- clean (001)-oriented C54 TiSi₂ surface, N atom (bonded to 2 Si and 2 Ti of the surface) of adsorbed atomic N, coverage 0.64 per nm²: r²SCAN ΔSCF on r²SCAN+rVV10 geometries (remark: not checked against measurements; the thin slab distorts; the surface is metastable, as it has a lower form) core-level N 1s binding-energy shift (relative to N bonded to 3 H in gaseous NH3, after adding the adsorbate-free surface's work function) -5.02 eV, initial-state part of the N 1s shift (relative to N bonded to 3 H in gaseous NH3, after adding the adsorbate-free surface's work function) 0.20 eV, final-state (screening) part of the N 1s shift (relative to N bonded to 3 H in gaseous NH3, after adding the adsorbate-free surface's work function) -5.22 eV
- hydroxylated monoclinic HfO2(-111), with 2.3 terminal OH and 2.3 bridging OH per nm², N atom (bonded to H and 2 C) of intact adsorbed imidazole, coverage 0.76 per nm²: PBEsol ΔSCF on r²SCAN+rVV10 geometries (remark: not checked against measurements) core-level N 1s binding-energy shift (relative to N bonded to H and 2 C in gaseous imidazole) 0.27 eV
- 2H-AlN, Nᵢ-B_Al, charge -1, atom: N with 1 B at 1.47 Å, 1 N at 1.49 Å and 3 Al at 1.97 to 2.16 Å, part of the defect: r²SCAN ΔSCF (remark: such values missed their lab check) core-level N 1s binding-energy shift (relative to the perfect crystal) -0.19 eV, initial-state part of the N 1s shift (relative to the perfect crystal) -0.29 eV, final-state (screening) part of the N 1s shift (relative to the perfect crystal) 0.10 eV
- beta-Si₃N₄, Si_N-C_N, charge 0, on the N site with 3 Si at 1.73 Å, atom: N with 3 Si at 1.75 to 1.76 Å, 3.3 Å from the defect: PBEsol ΔSCF on r²SCAN geometries (remark: such values missed their lab check) core-level N 1s binding-energy shift (relative to the same site in the perfect crystal) 0.34 eV, core-level N 1s binding-energy shift (relative to the mean over N's sites in the perfect crystal) 0.06 eV
- fully strained Al₀.₂₅Ga₀.₇₅N on (0001) GaN, N atom (bonded to 4 Ga at 1.94 to 1.95 Å; 1.0 Å into the GaN from the interface at the N face (000-1) of GaN) in a stack: r²SCAN ΔSCF on HSE06 geometries (remark: atoms' shifts narrowly missed their lab check; one small model of the interface; the alloy is an ordered stand-in) core-level N 1s binding-energy shift (relative to the mean line inside the GaN) -0.04 eV
- pristine am-InGaZnO₄ surface, N atom (in C2H8NSi; bonded to 2 C and Si, and to Zn of the surface) of reacted SiH3(NMe2) (split into C2H8NSi (on O and Zn) and H (on Ga)), coverage 0.86 per nm²: HSE06 ΔSCF on r²SCAN+rVV10 geometries (remark: not checked against measurements; one small patch, and a learned potential made the glass; other products may be lower) core-level N 1s binding-energy shift (relative to N bonded to 2 C and Si in gaseous SiH3(NMe2)) 1.26 eV
- sapphire (Al₂O₃), V_O-N_O, charge +3, atom: N with 1 O at 1.56 Å and 2 Al at 1.80 Å, part of the defect: PBEsol ΔSCF on r²SCAN geometries (remark: such values missed their lab check) core-level N 1s binding-energy shift (relative to N on O's site at charge -1) 5.00 eV
- bare (100) face of TiN, N atom (bonded to 2 C and Ta; N-C 1.44 Å, N-Ta 2.06 Å) of intact adsorbed Ta(NMe2)5, coverage 0.86 per nm²: PBEsol ΔSCF on r²SCAN+rVV10 geometries (remark: not checked against measurements; the hole is probably overscreened in this small cell; a charge-transfer final state, so the main line may lie higher) core-level N 1s binding-energy shift (relative to N bonded to 2 C and Ta in gaseous Ta(NMe2)5, 1.45, 1.45 and 1.98 Å from its heavy neighbours, after adding the adsorbate-free surface's work function) -2.06 eV
- hydroxylated monoclinic ZrO2(-111), with 4.5 bridging OH per nm², N atom (bonded to 2 C and Si, and to Zr of the surface) of intact adsorbed SiMe3(NMe2), coverage 0.75 per nm²: HSE06 ΔSCF on r²SCAN+rVV10 geometries (remark: not checked against measurements; a bond of the surface opens) core-level N 1s binding-energy shift (relative to N bonded to 2 C and Si in gaseous SiMe3(NMe2)) -0.14 eV
- wurtzite GaN, V_N-In_Ga, charge +1, atom: N with 3 Ga at 1.92 to 1.94 Å and 1 In at 2.16 Å, 2.2 Å from the defect: PBEsol ΔSCF on r²SCAN geometries (remark: such values missed their lab check) core-level N 1s binding-energy shift (relative to the perfect crystal) 0.09 eV
- adsorbate-free Mo(110), N atom (in H3N2; bonded to 2 H and N, and to Mo of the surface) of the adsorbed product of the step N2H4 → NHNH2* + H* (N2H4 dissociates at a bond to H), coverage 0.89 per nm²: RPBE ΔSCF on r²SCAN+rVV10 geometries (remark: not checked against measurements; the product may have lower forms) core-level N 1s binding-energy shift (relative to N bonded to 2 H and N in gaseous N2H4, after adding the adsorbate-free surface's work function) -1.00 eV
- α-cristobalite SiO2(101) with 4.9 single silanols per nm², N atom (in C4H13MoN2; bonded to 2 C and Mo; N-C 1.45 to 1.46 Å, N-Mo 1.89 Å) of the adsorbed product of the step O-Mo(NMe2)3* → O-MoH(NMe2)2* + MeN=CH2 (earlier: Mo(NMe2)4 binds at O-H and loses NMe2 as HNMe2), coverage 0.61 per nm²: r²SCAN ΔSCF on r²SCAN+rVV10 geometries (remark: not checked against measurements; not fully relaxed in its magnetic state; the product may have lower forms) core-level N 1s binding-energy shift (relative to N bonded to 2 C and Mo in gaseous Mo(NMe2)4) 1.47 eV, initial-state part of the N 1s shift (relative to N bonded to 2 C and Mo in gaseous Mo(NMe2)4) 2.03 eV, final-state (screening) part of the N 1s shift (relative to N bonded to 2 C and Mo in gaseous Mo(NMe2)4) -0.56 eV